Q: What does rev-vdW-DF2//r2SCAN+rVV10 give for the reaction Si2Cl6(g) → SiCl3* + SiCl3* (dissociative adsorption) at two neighbouring rebonded atoms at a step's foot (bare Si and bare Si) on stepped silicon (001)-(2×1) surface, rebonded SB edge structure, all other surface sites capped by H (surface cell area 4.73 nm²) (remark: not checked against measurements)?
A: The binding energy before reaction (negative if bound) is -1.51 eV and the ΔE$_{rxn}$ from the separated reactants to the product is -3.14 eV.

Q: What does r2SCAN give for Sc-site Cu at the commensurate Al$_{3}$Sc(111)/TaN(0001) heterointerface, with TaN in the WC structure type and Ta-terminated (one solute atom per 0.87 nm², with TaN strained -1.6% and -1.6% to fit a 1:4 surface-cell match at 0° rotation) (remark: this method missed its lab check; an idealized interface, with no sites tried inside the TaN; the host has moments that may be an artifact; the conductor would break within itself first)?
A: The Rice-Wang change in cleavage work per impurity atom (negative when embrittling), impurity left on the TaN side of the cleaved interface is 0.55 eV and the ΔW$_{sep}$/A, solute on the TaN fracture surface is 0.10 J/m^2.

Q: What does RPBE//r2SCAN+rVV10 give for the reaction H* + H* → H2(g) (recombinative desorption) at two bonded surface atoms (Al-H and Sb-H) on otherwise uncovered (110) surface of AlSb (surface cell area 1.61 nm²) (remark: not checked against measurements)?
A: The reaction energy ΔE$_{r}$ to the isolated products is -0.18 eV, the reaction energy ΔE before by-product desorption, products adsorbed is -0.11 eV and the ΔE$_{des}$ of the gaseous product is -0.07 eV.

Task: estimate the r2SCAN with HSE06 band edges result for a copper interstitial ($\mathrm{Cu_{i}}$) in ferroelectric TaLiO$_{3}$ (R3c, no. 161) (remark: a lower state may be missing; a further charge may be stable; the guest may have taken a host atom's site).
Answer: most positive stable charge state 3 e

Q: What does r2SCAN give for an O vacancy (charge 0) in amorphous oxide of Ga and Zn in the atomic ratio 2:1 (remark: not checked against measurements; a learned potential made the glass; with the core hole its sign may differ; some sites include a lasting rearrangement of the glass)?
A: The initial-state O 1s core-level shift (CLS) in binding energy versus the same atoms in the pristine host, averaged first over O within a 4 Å radius of the defect and then over 32 defect sites is -0.03 eV, the ΔBE(O 1s) (initial state, with defect minus without for the same atoms, mean over O at r ≤ 4 Å from the defect, min over 32 sites) is -0.34 eV, the initial-state O 1s binding energy shift (averaged over O atoms within 4 Å of the defect, relative to the same atoms in the defect-free structure, maximum of 32 sites) is 0.16 eV and the O 1s initial-state core-level shift, 1σ across 32 sites, per-site mean over O within 4 Å of the defect, relative to the same atoms without the defect is 0.11 eV.

Q: What does PBE0-D3(BJ) on r2SCAN+rVV10 geometries give for the reaction C-C + HBr → C-Br + H-C of one molecule with one C-C bond in hydrogenated amorphous carbon with 36 atomic percent hydrogen (simulated as C$_{96}$H$_{54}$) (representative 1.57 Å C–C bond, attacked C with 1 H + 3 C neighbours, leaving C with 4 C at 98°, 104°, 121° to the bond) (remark: the glass is a bond-switching model; the product is barely a minimum)?
A: The calculated zone-centre energy gap of the cell at the product geometry is 3.52 eV.

Task: estimate the RPBE on rescaled rev-vdW-DF2 geometries result for outward migration of N at the FM Ni(111) surface (2.1 at./nm² of N, subsurface-to-surface migration between the most stable sites, starting depth up to 2.15 Å) (remark: the same calculation in rev-vdW-DF2 missed its lab check).
Answer: overall activation energy (no ZPE) 0.49 eV

Q: What does DD-PBE0 on HSE06 geometries give for the silicon-nitrogen pair ($\mathrm{Si_{Ga}}$–$\mathrm{N_{As}}$) in cubic GaAs (q = 0, S = 1/2, approximate Cs symmetry) (remark: this charge is never the stable one; probably depends on the cell's size)?
A: The net spin magnetization summed over all As sites is 0.40 electrons, the net spin magnetization summed over all Ga sites is 0.46 electrons, the net spin magnetization summed over all N sites is 0.06 electrons and the net spin magnetization summed over all Si sites is 0.09 electrons.

Q: What does harmonic transition-state theory on rev-vdW-DF2 give for the dissociation of adsorbed SiH$_{4}$ into adsorbed SiH$_{3}$ and H on F-precovered Ru(0001) (11.8 F atoms per nm²) (1.02 nm² surface supercell) (remark: this method missed its lab check on clean surfaces' barriers; the barrier may be too high, as the path starts above the reactants' lowest state; the layer rearranges into a higher form than its reference, and a lower one may exist; a lower path, on which other bonds change too, may exist; the barrier may be too low, as DFT didn't follow the whole path)?
A: The log10 k$_{f}$(200 °C) in s⁻¹ is 3.0, the log10 k$_{f}$(300 °C) in s⁻¹ is 4.8 and the log10 k$_{f}$(400 °C) in s⁻¹ is 6.1.

Q: What does r2SCAN ΔSCF on r2SCAN+rVV10 geometries give for an S atom (bonded to C and S, and to Cu of the surface; one of 2 alike) of intact adsorbed Me2S2 on Cu(111) (clean surface) (areal coverage of 1.14 per square nanometer) (remark: its lab check passed, but had no case like this; at best metastable, as a reacted form is lower)?
A: The S 2p3/2 BE (vs. E$_{F}$, one-point calibration to experiment) is 163.51 eV.

Task: estimate the r2SCAN result for the vacancy-lanthanum pair ($\mathrm{V_{O}}$–$\mathrm{La_{Hf}}$) in hafnon (HfSiO$_{4}$) (in the q = +1 charge state).
Answer: avg. Bader charge (4 O sites, 3.3 Å from defect center) -1.48 e, net atomic charge from Bader analysis for one Si atom 3.4 Å from the center of the defect 3.16 e, net atomic charge from Bader analysis for one O atom 3.5 Å from the center of the defect -1.52 e, net atomic charge from Bader analysis for one O atom 4.9 Å from the center of the defect -1.46 e, net atomic charge from Bader analysis for one O atom 5.1 Å from the center of the defect -1.61 e and net atomic charge from Bader analysis for one Si atom 6.2 Å from the center of the defect 3.19 e

Task: estimate the r2SCAN+rVV10 result for an I atom (bonded to Si; accepting an H bond from O; one of 3 alike) of intact adsorbed SiI4 on amorphous HfO2 with 6.7 OH per nm² (coverage 0.84 per nm²) (remark: one small patch, and a learned potential made the glass; at best metastable, as a reacted form is lower).
Answer: iodine–silicon bond length 2.69 angstrom, hydrogen-bond distance to the H of the donor O–H group 2.88 angstrom and vertical position with respect to the top non-H surface atom prior to adsorption 0.5 angstrom